Calculated properties

[HSE06] Sn2Ge2SeTe3 (R3m): calculated band-gap energy = 0.57 eV
[PBEsol] Cr₂Ta₂C₃ (C2/m), +3% biaxial strain parallel to (010): mean atomic volume = 11.1 Å³/atom
[HSE03] TiAlH6 (R-3), on the lattice of CrAlH6: net spin moment = 0.12 μB per atom
[HSE06] Rh₂NiGe (P4/mmm): calculated band-gap energy = 0.00 eV
[PET-MAD-S 1.6 (machine-learned potential)] La₂Ti₄Pd₃Rh (Amm2) (remark: doubtful: it relaxed to a cell whose proportions differ from the given one's by over 8%): GH = 18.21 GPa, Hill-averaged Young's modulus = 51.30 GPa, highest Γ-point phonon frequency of the simulation cell = 285.7 cm^-1, Voigt-Reuss-Hill Poisson ratio ν_VRH = 0.408, polycrystalline longitudinal elastic wave velocity vl = 4.052 km s⁻¹, transverse sound velocity vt of the polycrystalline aggregate = 1.595 km s⁻¹
[HSE06] Cs2TeI4 (I4/mmm) (remark: without LO-TO splitting): highest-frequency Γ mode without LO–TO splitting = 126 cm^-1
[MS0] Nb4C3N (P4/mmm): electronic DOS in a window of about ±0.2 eV centered on the Fermi energy = 0.377 states/eV per atom
[r2SCAN] HfTiSb (P4/nmm): cell parameter a = 3.918 Å, unit-cell edge length c = 7.846 Å, ρ = 9.601 g cm⁻³, average nearest-neighbor distance = 2.829 Å
[HSE06] ZrCu₂Sn (Fm3̄m): electronic DOS in a window of about ±0.2 eV centered on the Fermi energy = 0.343 states/eV per atom, mean carrier speed at the Fermi energy = 5.608 10⁵ m/s, GH = 35.39 GPa, Hill-averaged Young's modulus = 96.87 GPa, stiffness matrix element C11 = 153.3 GPa, stiffness matrix element C12 = 107.7 GPa
[r2SCAN] NaCaCdInBr6 (R3): mean atomic volume = 32.1 Å³/atom
[rVV10] Ca₂RuZn₃ (R3̄m): calculated band-gap energy = 0.00 eV
[MS1] CsRbO (F4̄3m): formation energy = -0.94 eV/atom
[r2SCAN] V2AlZn5 (C222) (remark: doubtful: the cell and its end members may not have kept one structure): alloy formation enthalpy from the I4/mmm parent compounds VAl₃ and VZn₃ = 9.659 meV/atom
[vdW-DF3-opt2] Ta₂NbV₃AsP₅ (Cm) (remark: doubtful: it includes the strain energy of another functional's geometry): formation energy = -0.85 eV/atom
[HISS] Rh2CuAl3 (Cmmm): calculated band-gap energy = 0.00 eV
[LDA (VWN)] RhGa₃ (Pm3̄m): electronic DOS in a window of about ±0.2 eV centered on the Fermi energy = 0.551 states/eV per atom
[LDA] AgAl₃P₂Te₂ (P4̄m2): calculated Eg (direct) = 0.739 eV
[HSE06] Ba₄N₂HBr (R3̄m), -1.5% biaxial strain parallel to (0001): calculated band-gap energy = 2.00 eV
[PBEsol] rock-salt CsF (Fm-3m), +1.5% biaxial strain in the (001) plane: hole eff. mass (directional harmonic avg.) = 1.765 m0, energy relative to the unstrained structure = 1.782 meV/atom, average in-plane stress (σxx + σyy)/2 (tensile > 0) = 0.724 GPa
[PET-MAD-S 1.6 (machine-learned potential)] SnSSe (I2₁2₁2₁): formation energy = -0.41 eV/atom
[BEEF-vdW] Sr₂Ni₂Si₅Ge (Amm2), at p = 2 GPa: electronic DOS in a window of about ±0.2 eV centered on the Fermi energy = 0.323 states/eV per atom
[r2SCAN] Al₅N₂P₂As (Imm2): electron band mass = 0.40 m0
[HSE06] PbCd₅Te₆ (R3): calculated Eg (direct) = 1.761 eV
[HSE06] TiSi₂C₃ (P3m1), ε = -3% along [0001], all other strain components zero: calculated Eg (direct) = 2.172 eV
[HSE06+BSE] NaGaSnO4 (I-4): binding energy of the first direct exciton = 0.727 eV, lowest optically allowed excitonic transition energy = 3.325 eV, BSE refractive index at 589 nm = 1.899
[PET-OMAD-S (machine-learned potential)] Sr₂MgPbTe₄ (P2/m): formation energy = -1.12 eV/atom
[PBEsol] MgZrTeO₆ (P312), +3% biaxial strain parallel to (112̄0): mean atomic volume = 12.5 Å³/atom
[WC+SOC] Ag2ScSn (P4/mmm): electronic DOS in a window of about ±0.2 eV centered on the Fermi energy = 0.610 states/eV per atom, mean carrier speed at the Fermi energy = 5.117 10⁵ m/s
[PET-OMAD-S (machine-learned potential)] Al6N5P (P31m), -2.4% biaxial strain in the (0001) plane: lattice thermal conductivity at 300 K, averaged over x, y and z = 77.03 W/(m K), κL (⊥ c, 300 K) = 74.31 W/(m K), lattice thermal conductivity in the c direction at 300 K = 82.45 W/(m K), isotropic average of the lattice thermal conductivity tensor at 300 K in the absence of isotopic disorder = 77.06 W/(m K)
[r2SCAN] SrAu₂Sn₂ (I4/mmm): mean atomic volume = 25.3 Å³/atom
[PET-OMat-S (machine-learned potential)] Ir₂PtNiAl₂ (P4mm), lattice fixed to that of Co₂PtNiAl₂ (remark: without LO-TO splitting): highest-frequency Γ mode without LO–TO splitting = 454 cm^-1
[PBEsol] KN3 (R-3m): B0 = 19 GPa; vs experiment: KN3 (I4/mcm): bulk modulus 18.6 GPa